Calculated properties

At the GGA-PBEsol level, ordered Sn₀.₄Si₀.₂Ge₀.₄ (110) (C2/m, No. 12) (film 9.7 angstroms in thickness) (remark: doubtful) shows a density of states within about 0.2 eV of the Fermi energy of 0.470 states/eV per atom.

At the MS1 level, the scandium titanium nitride ScTi₂N₂ (Immm, No. 71) shows a density of states within about 0.2 eV of the Fermi energy of 0.492 states/eV per atom.

At the LDA level, a (101̄0) surface slab of intermetallic Ca₂MgIn₆ (approximately 11 Å thick, indexed in the ordered unit cell, with Al on the outermost In sites) shows a density of states within about 0.2 eV of the Fermi energy of 0.406 states/eV per atom.

At the GGA-PBEsol level, intermetallic Co₄CuAl₅ (110) (P4/mmm, No. 123) (film 8.0 angstroms in thickness) shows a density of states within about 0.2 eV of the Fermi energy of 0.664 states/eV per atom.

According to GGA-PBEsol, Zr₄C₂SbS (112̄0) (P6̄m2, No. 187) (film 8.5 angstroms in thickness) has a density of states within about 0.2 eV of the Fermi energy of 0.534 states/eV per atom.

According to r2SCAN+rVV10, intermetallic FeZn₂ (001) (Cmcm, No. 63) (film 6.3 angstroms in thickness) has a density of states within about 0.2 eV of the Fermi energy of 0.559 states/eV per atom and a maximum site-projected spin moment of 2.995 μ_B.

At the r²SCAN level, the neptunium sulfide NpS₂ (P4/nmm, No. 129) shows a density of states within about 0.2 eV of the Fermi energy of 0.664 states/eV per atom, a spin polarisation near the Fermi level of 72.03 % and a maximum site-projected spin moment of 3.579 μ_B.

At the r2SCAN+SOC level, intermetallic ScTi₂Ru₃ (P4/mmm, No. 123) shows a density of states within about 0.2 eV of the Fermi energy of 0.340 states/eV per atom.

At the MVS level, intermetallic ScPtCu (I4mm, No. 107) shows a density of states within about 0.2 eV of the Fermi energy of 0.514 states/eV per atom and a Fermi-surface average of vF of 4.617 10⁵ m/s.

According to HSE, intermetallic Ag₄Zn (C2/m, No. 12) has a density of states within about 0.2 eV of the Fermi energy of 0.237 states/eV per atom.

According to r²SCAN, intermetallic La₃AuAg₃ (010) (Imm2, No. 44) (film 9.4 angstroms in thickness) has a density of states within about 0.2 eV of the Fermi energy of 1.003 states/eV per atom.

According to r²SCAN, a (110) surface slab of intermetallic TaAuAg (thickness ~8 Å, Cu replacing the outermost Ag atoms) has a density of states within about 0.2 eV of the Fermi energy of 0.610 states/eV per atom.

According to r²SCAN, the (100) surface of La3AlO (Cmcm) (5.7 Å film) has a density of states within about 0.2 eV of the Fermi energy of 0.913 states/eV per atom.

At the vdW-DF2 level, a (100) surface slab of intermetallic HfAgZn (film thickness ~8 Å, plane indexed on the ordered lattice) shows a density of states within about 0.2 eV of the Fermi energy of 0.819 states/eV per atom.

At the HSE12 level, Y₃AsS₂ (112̄0) (P3̄m1, No. 164) (film 5.9 angstroms in thickness) shows a density of states within about 0.2 eV of the Fermi energy of 0.254 states/eV per atom.

At the GGA-PBEsol level, the (110) surface of cobalt nickel arsenide CoNiAs (F4̄3m, No. 216) (film 7.6 angstroms in thickness) shows a density of states within about 0.2 eV of the Fermi energy of 0.876 states/eV per atom.

At the GGA-PBEsol level, intermetallic Sc₂RuSn (P4/mmm, No. 123) (remark: doubtful) shows a density of states within about 0.2 eV of the Fermi energy of 0.334 states/eV per atom.

According to GGA-PBEsol, a (110) surface slab of zirconium aluminum nitride Zr₃AlN (~10 Å thick) has a density of states within about 0.2 eV of the Fermi energy of 0.891 states/eV per atom.

According to HSE, intermetallic LaRuNiGa₂ (100) (P4/nmm, No. 129) (film 8.7 angstroms in thickness) (remark: doubtful) has a density of states within about 0.2 eV of the Fermi energy of 0.392 states/eV per atom.

According to HSE, intermetallic Au₅Al (P6̄2m, No. 189) (remark: doubtful: the k-mesh, or the interpolation on it, may be too coarse) has a density of states within about 0.2 eV of the Fermi energy of 0.245 states/eV per atom.

At the r²SCAN level, intermetallic SrMg₅In₂ (Immm, No. 71) shows a density of states within about 0.2 eV of the Fermi energy of 0.366 states/eV per atom.

According to SOGGA, intermetallic YPtSn (101̄0) (P6̄2m, No. 189) (film 6.4 angstroms in thickness) (remark: doubtful) has a density of states within about 0.2 eV of the Fermi energy of 0.691 states/eV per atom.

According to HSE, a (101) film of BaPt4Al4 (about 8 Å thick (on the ordered crystal's own axes), with In for the outermost Al) has a density of states within about 0.2 eV of the Fermi energy of 0.398 states/eV per atom.

At the WC level, a (001) surface slab of intermetallic TiTa₂W₈ (film thickness ~14 Å, plane indexed on the ordered lattice) shows a density of states within about 0.2 eV of the Fermi energy of 0.768 states/eV per atom.

At the GGA-PBEsol level, the lithium iron nitride LiFeN (Pmn2₁, No. 31) shows a density of states within about 0.2 eV of the Fermi energy of 0.374 states/eV per atom.

At the r²SCAN level, intermetallic La₃Pd₆Zn₂Al (101̄0) (P3̄m1, No. 164) (film 9.8 angstroms in thickness) shows a density of states within about 0.2 eV of the Fermi energy of 0.576 states/eV per atom.

At the HSE level, the (001) surface of lanthanum iridium germanide LaIr₄Ge₆ (I4̄2m, No. 121) (film 8.9 angstroms in thickness) shows a density of states within about 0.2 eV of the Fermi energy of 0.275 states/eV per atom.

At the SOGGA level, the (10-10) surface of Y6PdBi2 (P-62m) (14.5 Å film) shows a density of states within about 0.2 eV of the Fermi energy of 1.344 states/eV per atom.

According to HSE, a (110) surface slab of intermetallic NbRuRhAl (thickness ~8 Å, Ti replacing the outermost Al atoms) has a density of states within about 0.2 eV of the Fermi energy of 0.596 states/eV per atom.

At the GAM level, the (110) surface of NbCu2Zn3 (P4/mmm) (4.0 Å film) shows a density of states within about 0.2 eV of the Fermi energy of 0.630 states/eV per atom.

According to HSE, intermetallic Mg₂Au₄CuSn (R3̄m, No. 166) has a density of states within about 0.2 eV of the Fermi energy of 0.230 states/eV per atom.

At the optB88-vdW level, an isolated sheet of TaSn₃SSe₇ (Pm, No. 6) (2-layer slab) shows a density of states within about 0.2 eV of the Fermi energy of 0.164 states/eV per atom.